WSTe (space group P-6m2), neutral W vacancy (next to 6 Te), under -1.2% of biaxial strain in the (0001) plane, 24-atom cell
functional: PBE+D3(BJ)
mean outward displacement of first-shell atoms from the defect site: -0.096 Å
largest displacement of a host atom: 0.096 Å

B2 TiZn (space group Pm-3m), neutral Ti vacancy, 32-atom cell
functional: PBEsol
mean outward displacement of first-shell atoms from the defect site: -0.172 Å
largest displacement of a host atom: 0.172 Å

Ge₅Si (space group Cm), neutral Si vacancy defect (Vac_{Si}), 30-atom supercell at +1% (001) epitaxial strain
functional: PBEsol
mean outward displacement of first-shell atoms from the defect site: -0.350 Å
largest displacement of a host atom: 0.382 Å

ilmenite LiNbO₃, neutral Nb vacancy defect (Vac_{Nb}), cell size N_atoms = 40
functional: PBE
mean outward displacement of first-shell atoms from the defect site: 0.496 Å
largest displacement of a host atom: 0.536 Å

Sn₃Ge₄Si₃ (space group P1), neutral Ge vacancy defect (Vac_{Ge}) (next to 2 Ge, 1 Si and 1 Sn), cell size N_atoms = 30
functional: r2SCAN
remark: doubtful: a label or description may not fit the structure that was computed
mean outward displacement of first-shell atoms from the defect site: -0.469 Å

HfTiSi₂ (space group Pmc2₁), neutral Ti vacancy defect (Vac_{Ti}) (site 1 of 2), cell size N_atoms = 32
functional: LDA
mean outward displacement of first-shell atoms from the defect site: -0.070 Å
largest displacement of a host atom: 0.103 Å

Zn₄SnSiO₈ (space group F4̄3m), neutral Zn vacancy defect (Vac_{Zn}), cell size N_atoms = 28
functional: PBE
mean outward displacement of first-shell atoms from the defect site: 0.101 Å
largest displacement of a host atom: 0.182 Å

GeSi₂ (space group P3m1), neutral Ge vacancy defect (Vac_{Ge}) (site 3 of 4), cell size N_atoms = 48
functional: LDA
mean outward displacement of first-shell atoms from the defect site: -0.350 Å
largest displacement of a host atom: 0.594 Å

PtAgCu₃ (space group R3m), neutral Ag-on-Pt antisite defect (Ag_{Pt}), cell size N_atoms = 35
functional: PBE
mean outward displacement of first-shell atoms from the defect site: 0.017 Å
largest displacement of a host atom: 0.028 Å

Mg₂TiGeO₆ (space group R3), neutral Ge vacancy defect (Vac_{Ge}), cell size N_atoms = 40
functional: LDA
mean outward displacement of first-shell atoms from the defect site: 0.239 Å
largest displacement of a host atom: 0.304 Å

CsGeI3 (space group R3m), neutral Ge vacancy, 45-atom cell
functional: r2SCAN
mean outward displacement of first-shell atoms from the defect site: 0.224 Å
largest displacement of a host atom: 0.443 Å

In6PAs5 (space group P3m1), neutral As vacancy (site 4 of 5), 36-atom cell
functional: r2SCAN
mean outward displacement of first-shell atoms from the defect site: -0.318 Å
largest displacement of a host atom: 0.367 Å

Nb₂S₃Se (space group P3m1), neutral S vacancy defect (Vac_{S}) (site 1 of 3), cell size N_atoms = 24
functional: PBE+D3(BJ)
mean outward displacement of first-shell atoms from the defect site: 0.152 Å
largest displacement of a host atom: 0.414 Å

SbTe₂ (space group P3̄m1), neutral Sb-on-Te antisite defect (Sb_{Te}), cell size N_atoms = 27
functional: PBEsol
mean outward displacement of first-shell atoms from the defect site: -0.048 Å
largest displacement of a host atom: 0.093 Å

Co₃NiSi₈ (space group Cmmm), neutral Si vacancy defect (Vac_{Si}) (next to 2 Co and 2 Ni), cell size N_atoms = 24
functional: PBEsol
mean outward displacement of first-shell atoms from the defect site: 0.009 Å
largest displacement of a host atom: 0.033 Å

Ga₅AlSb₆ (space group P2), neutral Sb-on-Ga antisite defect (Sb_{Ga}) (site 1 of 3), cell size N_atoms = 24
functional: r2SCAN
mean outward displacement of first-shell atoms from the defect site: 0.242 Å
largest displacement of a host atom: 0.264 Å

MoAl₅ (space group R3̄c), neutral Al vacancy defect (Vac_{Al}) (next to 9 Al and 3 Mo), cell size N_atoms = 48
functional: r2SCAN
mean outward displacement of first-shell atoms from the defect site: -0.043 Å
largest displacement of a host atom: 0.124 Å

Ga₄Te₃S (space group P3m1), neutral S-on-Te antisite defect (S_{Te}) (site 3 of 3), 32-atom supercell at -2% (0001) epitaxial strain
functional: PBE+D3(BJ)
mean outward displacement of first-shell atoms from the defect site: -0.092 Å
largest displacement of a host atom: 0.095 Å

In₂Al₄NP₅ (space group P1), neutral Al vacancy defect (Vac_{Al}) (site 3 of 4), cell size N_atoms = 24
functional: r2SCAN
mean outward displacement of first-shell atoms from the defect site: -0.633 Å
largest displacement of a host atom: 2.079 Å

GaAlO₃ (space group R32), neutral Al-on-Ga antisite defect (Al_{Ga}), cell size N_atoms = 40
functional: PBEsol
mean outward displacement of first-shell atoms from the defect site: -0.052 Å
largest displacement of a host atom: 0.064 Å

SnSi4C5 (space group R3m), neutral C vacancy (site 2 of 5), 30-atom cell
functional: PBE
mean outward displacement of first-shell atoms from the defect site: -0.014 Å
largest displacement of a host atom: 0.174 Å

HfTi₃Si₄ (space group Pm), neutral Si vacancy defect (Vac_{Si}) (site 1 of 4), cell size N_atoms = 32
functional: PBEsol
mean outward displacement of first-shell atoms from the defect site: -0.025 Å
largest displacement of a host atom: 0.098 Å

Ga4Al2P5Sb (space group P1), neutral Ga vacancy (site 2 of 4), 24-atom cell
functional: PBEsol
mean outward displacement of first-shell atoms from the defect site: -0.135 Å
largest displacement of a host atom: 0.187 Å

Hf₃SSe₂Te₃ (space group P3m1), neutral Se-on-S antisite defect (Se_{S}), cell size N_atoms = 36
functional: r2SCAN+D3(BJ)
mean outward displacement of first-shell atoms from the defect site: 0.039 Å
largest displacement of a host atom: 0.044 Å